Calculated properties

- triclinic BiF<sub>10</sub>Nb [P-1, #2]: r2SCAN+rVV10 45 component of the elastic stiffness tensor in Voigt notation 0.0 GPa, 46 component of the elastic stiffness tensor in Voigt notation 0.2 GPa, 56 component of the elastic stiffness tensor in Voigt notation 1.2 GPa
- La3IrIn5 [P-62m]: r2SCAN meta-GGA 11 component of the elastic stiffness tensor in Voigt notation 105 GPa, 12 component of the elastic stiffness tensor in Voigt notation 41.0 GPa, 13 component of the elastic stiffness tensor in Voigt notation 45.1 GPa, 33 component of the elastic stiffness tensor in Voigt notation 110 GPa, 44 component of the elastic stiffness tensor in Voigt notation 50.3 GPa
- Ca3IrN3 [P63/m]: r2SCAN meta-GGA 11 component of the elastic stiffness tensor in Voigt notation 138 GPa, 12 component of the elastic stiffness tensor in Voigt notation 86.4 GPa, 13 component of the elastic stiffness tensor in Voigt notation 43.2 GPa, 33 component of the elastic stiffness tensor in Voigt notation 214 GPa, 44 component of the elastic stiffness tensor in Voigt notation 52.6 GPa
- monoclinic BaO<sub>6</sub>Sr<sub>2</sub>W [P2<sub>1</sub>/c, #14]: r2SCAN meta-GGA 46 component of the elastic stiffness tensor in Voigt notation -5.2 GPa
- Ni3RhAl4 [P4/mmm]: r2SCAN meta-GGA 11 component of the elastic stiffness tensor in Voigt notation 271 GPa, 12 component of the elastic stiffness tensor in Voigt notation 144 GPa, 13 component of the elastic stiffness tensor in Voigt notation 146 GPa, 33 component of the elastic stiffness tensor in Voigt notation 263 GPa, 44 component of the elastic stiffness tensor in Voigt notation 131 GPa, 66 component of the elastic stiffness tensor in Voigt notation 129 GPa
- Bi2NiMnO6 [C2/c]: r2SCAN+U 46 component of the elastic stiffness tensor in Voigt notation -4.9 GPa
- monoclinic Cu<sub>4</sub>La<sub>11</sub>Si<sub>6</sub> [C2/m, #12]: r2SCAN meta-GGA 46 component of the elastic stiffness tensor in Voigt notation 2.4 GPa
- cubic AlNiTiZn [F-43m, #216]: r2SCAN meta-GGA 11 component of the elastic stiffness tensor in Voigt notation 188 GPa, 12 component of the elastic stiffness tensor in Voigt notation 131 GPa, 44 component of the elastic stiffness tensor in Voigt notation 102 GPa
- orthorhombic CoNiSi<sub>4</sub>Y<sub>2</sub> [Amm2, #38]: r2SCAN meta-GGA 11 component of the elastic stiffness tensor in Voigt notation 231 GPa, 12 component of the elastic stiffness tensor in Voigt notation 68.9 GPa, 13 component of the elastic stiffness tensor in Voigt notation 113 GPa, 22 component of the elastic stiffness tensor in Voigt notation 200 GPa, 23 component of the elastic stiffness tensor in Voigt notation 90.6 GPa, 33 component of the elastic stiffness tensor in Voigt notation 218 GPa
- Sc4CN [P2/m]: r2SCAN meta-GGA 46 component of the elastic stiffness tensor in Voigt notation -10.5 GPa
- monoclinic GaIr<sub>2</sub>Sn<sub>3</sub>Sr<sub>2</sub> [Cm, #8]: r2SCAN meta-GGA 44 component of the elastic stiffness tensor in Voigt notation 66.4 GPa, 55 component of the elastic stiffness tensor in Voigt notation 33.4 GPa, 66 component of the elastic stiffness tensor in Voigt notation 27.4 GPa, 15 component of the elastic stiffness tensor in Voigt notation -3.2 GPa, 25 component of the elastic stiffness tensor in Voigt notation -0.9 GPa, 35 component of the elastic stiffness tensor in Voigt notation -0.4 GPa
- Pu(SO4)(TeO3) [P21/c]: r2SCAN+rVV10 11 component of the elastic stiffness tensor in Voigt notation 76.0 GPa, 12 component of the elastic stiffness tensor in Voigt notation 21.8 GPa, 13 component of the elastic stiffness tensor in Voigt notation 46.4 GPa, 22 component of the elastic stiffness tensor in Voigt notation 139 GPa, 23 component of the elastic stiffness tensor in Voigt notation 35.8 GPa, 33 component of the elastic stiffness tensor in Voigt notation 159 GPa